Simulation summary

HLE17 gives a free-standing 2D crystal of ordered GaTe$_{0.5}$Se$_{0.5}$ a calculated band gap of 1.8 eV.
PET-OMat-S (machine-learned potential) predicts that CaFeSn2 in Cmcm (remark: without LO-TO splitting) has a highest Γ-point phonon frequency of 237 cm^-1.
DFT-PBEsol gives the Mn-Ir compound MnIr$_{3}$ in I4/mmm (spins parallel) a volume per atom of 13 Å3/atom.
HSE06+D3(BJ) gives 1T-silicon ditelluride (-2.4% uniaxial strain along [1-100]) (remark: doubtful: the k-mesh, or the interpolation on it, may be too coarse) a DOS within ~0.2 eV of E$_{F}$ of 0.313 states/eV per atom.